[r2SCAN] Nb6MoB8C3 (space group P-3m1): elastic shear modulus = 196 GPa, modulus of elasticity = 484 GPa
[r2SCAN] Sr6YAl(BO3)6 (space group R-3): elastic shear modulus = 50 GPa, modulus of elasticity = 128 GPa
[PBEsol] NaAgZn4Sc2O8 (space group R-3m): elastic shear modulus = 46 GPa, modulus of elasticity = 123 GPa
[r²SCAN+U] Cu2TiO4 (space group I41/amd): elastic shear modulus = 49 GPa, modulus of elasticity = 128 GPa
[r2SCAN] Ti3N2Cl2 (space group R-3m): elastic shear modulus = 31 GPa, modulus of elasticity = 77 GPa
[r2SCAN] FeAl3N4 (space group P-43m): elastic shear modulus = 108 GPa, modulus of elasticity = 275 GPa
[r2SCAN] LuHf3C4 (space group Cmmm): elastic shear modulus = 160 GPa, modulus of elasticity = 385 GPa
[r2SCAN] Er2O2S (erbium oxysulfide) (space group P-3m1): elastic shear modulus = 76 GPa, modulus of elasticity = 193 GPa
[r2SCAN] Cr3MoO6 (space group R3): elastic shear modulus = 94 GPa, modulus of elasticity = 248 GPa
[PBEsol] Pd3BeZn2 (space group P4/mmm): elastic shear modulus = 73 GPa, modulus of elasticity = 193 GPa
[r2SCAN] RbNaMgCl4 (space group Pmc21): elastic shear modulus = 15 GPa, modulus of elasticity = 38 GPa
[r2SCAN] VMoC2 (space group P63/mmc): elastic shear modulus = 191 GPa, modulus of elasticity = 480 GPa
[r²SCAN+rVV10] Cs3K7Zn4Sn4Te17 (space group R3m): elastic shear modulus = 8 GPa, modulus of elasticity = 22 GPa
[r²SCAN+U] PbCuGe2O6 (space group Pbca): elastic shear modulus = 42 GPa, modulus of elasticity = 111 GPa
[r2SCAN] ScHfZrN3 (space group Imm2): elastic shear modulus = 179 GPa, modulus of elasticity = 435 GPa
[r2SCAN] InI3 (indium(III) iodide) (space group P-3): elastic shear modulus = 8 GPa, modulus of elasticity = 21 GPa
[r2SCAN] Zn6Sn3P8 (space group P-4m2): elastic shear modulus = 41 GPa, modulus of elasticity = 103 GPa
[r2SCAN] Sc2HfPt3 (space group Cmcm): elastic shear modulus = 40 GPa, modulus of elasticity = 111 GPa
[r²SCAN+rVV10] YTa3S6 (space group P6322): elastic shear modulus = 63 GPa, modulus of elasticity = 155 GPa
[r2SCAN] rock-salt aluminum phosphide: elastic shear modulus = 59 GPa, modulus of elasticity = 151 GPa
[r²SCAN+U] CuMnPt2O7 (space group P-1): elastic shear modulus = 83 GPa, modulus of elasticity = 217 GPa
[r2SCAN] CoNi3P8 (space group R-3): elastic shear modulus = 87 GPa, modulus of elasticity = 220 GPa
[r2SCAN] Mg2ZrAlB8 (space group P2/m): elastic shear modulus = 130 GPa, modulus of elasticity = 312 GPa
[r2SCAN] SrRhAl4Si2 (space group R-3m): elastic shear modulus = 41 GPa, modulus of elasticity = 105 GPa
[r²SCAN+rVV10] BiMnSbO6 (space group P312): elastic shear modulus = 73 GPa, modulus of elasticity = 189 GPa
[r2SCAN] SrV3O9 (space group C2221): elastic shear modulus = 11 GPa, modulus of elasticity = 30 GPa
[r2SCAN] Nb4Ga2C (space group Fd-3m): elastic shear modulus = 111 GPa, modulus of elasticity = 281 GPa
[r2SCAN] Na2HgCd3Te5 (space group P-1): elastic shear modulus = 6 GPa, modulus of elasticity = 16 GPa
[r2SCAN] RhSn (space group P-62m): elastic shear modulus = 71 GPa, modulus of elasticity = 184 GPa
[r²SCAN+U] Ag2CoFeO4 (space group R-3m): elastic shear modulus = 49 GPa, modulus of elasticity = 135 GPa
[r2SCAN] HfAsTe (space group Immm): elastic shear modulus = 64 GPa, modulus of elasticity = 154 GPa
[r2SCAN] MgTiSb2O8 (space group Immm): elastic shear modulus = 106 GPa, modulus of elasticity = 269 GPa